DFT results

PBEsol+D3 gives As at the S position in BaAl2S2Se2 (space group Cccm) (1/8 substitution) (remark: doubtful: it includes the strain energy of another functional's geometry) a substitution energy of 3.07 eV.

LDA gives a neutral Ta-on-W antisite (next to 8 W) in TaW8 (space group I4/mmm) (27-atom cell) (remark: doubtful) a density of states within about 0.4 eV of the Fermi level of 0.447 states/eV per atom.

PBEsol predicts that the (100) surface of Ti3GaN (space group P4/mbm) (11.3 Å film) has a work function of 2.79 eV.

r²SCAN+D3(BJ) predicts that ZrIBr2 (space group Amm2) has a lattice constant a of 6.362 Å, a lattice constant b of 12.52 Å and a lattice constant c of 6.921 Å.

TASK predicts that neutral interstitial H in ordered Ge0.6Si0.4 (space group I4_1/amd) (30-atom supercell) has a calculated widest gap near the Fermi level of 0.405 eV and a calculated gap between filled and empty levels of 0.000 eV. Measurements on Ge0.6Si0.4 (alloy, amorphous) find an optical gap of 1.41 eV (film, hydrogenated alloy).

PET-MAD-S 1.6 (machine-learned potential) predicts that Ti5As2S (space group Pbam) has a volume of 15.6 Å³/atom.

r²SCAN predicts that a neutral W vacancy (site 3 of 3) in TaW7 (space group P-4m2) (32-atom supercell) has a mean outward shift of the defect site's first shell of neighbours of -0.011 Å and a largest shift of a host atom of 0.065 Å.

HSE06 gives the (110) facet of Sc4ZrPd5 (space group P4/mmm) (film thickness 4.6 Å) a calculated band gap of 0.00 eV.

r²SCAN predicts that La2Ni3Ge (space group P-6m2) has a lattice constant a of 4.116 Å, a lattice constant c of 8.217 Å, a density of 7.253 g/cm³, a mean distance to the nearest neighbour of 2.620 Å and a shortest distance between two atoms of 2.376 Å.

HSE06 gives In substituting for Sn (site 3 of 3) in Ru5Sn7 (space group I4mm) (1 in 21) (remark: doubtful: it includes the strain energy of another functional's geometry) a substitution energy of 0.33 eV.

HSE06 gives CaMgCu (space group P4/nmm) a density of states within about 0.4 eV of the Fermi level of 0.481 states/eV per atom, a shear modulus (Hill average) of 21.08 GPa, a Young's modulus (Hill average) of 53.05 GPa, an elastic constant C11 of 59.47 GPa, an elastic constant C12 of 25.88 GPa and an elastic constant C13 of 25.89 GPa.

r²SCAN+rVV10 predicts that Au substituting for Ir in ZrTaIr2 (space group P4/mmm) (1 in 16) has a density of states within about 0.4 eV of the Fermi level of 0.688 states/eV per atom.

PET-OMat-S (machine-learned potential) gives V2WPd12 (space group I4/m) a shear modulus (Hill average) of 67.84 GPa, a Young's modulus (Hill average) of 181.2 GPa, an elastic constant C11 of 258.2 GPa, an elastic constant C12 of 120.9 GPa, an elastic constant C13 of 164.2 GPa and an elastic constant C33 of 240.4 GPa.

r²SCAN predicts that neutral interstitial O in TiAl7 (space group Fm-3m) (32-atom supercell) has a density of states within about 0.4 eV of the Fermi level of 0.504 states/eV per atom.

PBEsol gives AlNbO4 (space group C2/c) a transverse speed of sound in a polycrystal of 4.240 km/s and an elastic Debye temperature of 669.5 K.

SevenNet-0 (machine-learned potential) predicts that ordered Hf0.5Zr0.5STe (space group C2/m) (remark: doubtful: it includes the strain energy of another functional's geometry) has a formation energy of -1.17 eV/atom.

BEEF-vdW predicts that the (010) facet of ordered Ba0.5Ca0.5CO3 (space group P2_1/m) (film thickness 7.8 Å) has a calculated smallest direct gap of 3.536 eV.

PBEsol gives Sb at the S position in UPS (space group P4/nmm) (dopant: Sb, 6.25%) a density of states within about 0.4 eV of the Fermi level of 1.640 states/eV per atom, a spin polarisation near the Fermi level of 59.50 %, a net spin moment of the cell of 30.31 μB and a largest spin moment on one atom of 1.663 μB.

HSE06 predicts that the (100) surface of CrPd8 (space group I4/mmm) (12.3 Å film) (remark: not the ground state; doubtful: it includes the strain energy of another functional's geometry) has a surface energy of 1.53 J/m2.

r²SCAN+rVV10 gives B at the C position in Cr4AuGaC2 (space group P-6m2) (1/8 substitution) (remark: doubtful) a spin polarisation near the Fermi level of 28.96 %, a net spin moment of the cell of 10.6 μB and a largest spin moment on one atom of 2.065 μB.

PBEsol gives O at the C position (site 1 of 2) in ordered Ge0.5Si5.5C (space group R3m) (1/6 substitution) a density of states within about 0.4 eV of the Fermi level of 0.176 states/eV per atom.

HISS gives the (010) facet of RhCu5Al6 (space group Cmmm) (film thickness 6.3 Å) a calculated band gap of 0.00 eV.

r²SCAN+rVV10 predicts that a neutral Ni vacancy in V2NiAu (space group P4/mmm) (32-atom supercell) has a density of states within about 0.4 eV of the Fermi level of 0.985 states/eV per atom.

r²SCAN predicts that NbRh (space group P2/m) has a density of states within about 0.4 eV of the Fermi level of 0.924 states/eV per atom.